Simulation summary

* nickel pyrovanadate (C2/m), S incorporated on the O sublattice (S<sub>O</sub>) (2-fold site), 1 out of 21: DFT-HSE06 calculated largest gap near E<sub>F</sub> 2.417 eV, calculated HOMO-LUMO energy gap ΔE<sub>HL</sub> 2.417 eV, net spin magnetization integrated over the cell 12 μB, largest on-site spin moment 1.762 μB
* Sr<sub>4</sub>ZnIn<sub>3</sub>(110) surface (P4/mmm), 13.9 Å thick layer: SOGGA electronic DOS in a window of about ±0.2 eV centered on the Fermi energy 0.768 states/eV per atom
* Ag2HgSnS2Te2 (Fmm2), Cd substituting for Ag, 1 in 8: DFT-r2SCAN ΔE<sub>sub</sub> -0.44 eV
* Au<sub>5</sub>Cu<sub>3</sub> (P4/mmm), Ag incorporated on the Cu sublattice (Ag<sub>Cu</sub>) (site 1 of 2), 8.33% Ag-doped: rev-vdW-DF2 electronic DOS in a window of about ±0.4 eV centered on the Fermi energy 0.293 states/eV per atom
* ZrNi<sub>2</sub>Si<sub>2</sub> (I4/mmm), Y incorporated on the Zr sublattice (Y<sub>Zr</sub>), 1 out of 5: r²SCAN+rVV10 electronic DOS in a window of about ±0.4 eV centered on the Fermi energy 0.576 states/eV per atom
* GaAl<sub>5</sub>As<sub>3</sub>Sb<sub>3</sub> (Pm), neutral vacant As site (Va<sub>As</sub>) (site 2 of 3), vs. pure elements, 24 atoms/cell: DFT-PBEsol defect formation enthalpy ΔH<sub>f</sub> 3.57 eV
* MnZn<sub>2</sub>N<sub>3</sub>(100) surface (Cmc2<sub>1</sub>), 9.4 Å thick layer: WC (remark: not the ground state) WF 4.01 eV
* UK2Br6 (Fm-3m): PBEsol+U (remark: doubtful) electronic DOS in a window of about ±0.4 eV centered on the Fermi energy 0.467 states/eV per atom, degree of spin polarisation around E<sub>F</sub> 100 %